DFT results

According to HSE06, K2NaLiCu4Se4 (C2/m) has an avg. distance from Na to its 12 NNs of 3.025 Å and an avg. distance from Li to its 12 NNs of 3.004 Å.

At the PBEsol level, Au2NaAg5 (Cmmm) shows an avg. distance from Na to its 12 NNs of 2.897 Å.